Computed values

Within PBEsol, Be₂SiO₄ (space group I4̄2d, No. 122) is found to have a magnetic moment per atom of 0.00 μB/atom.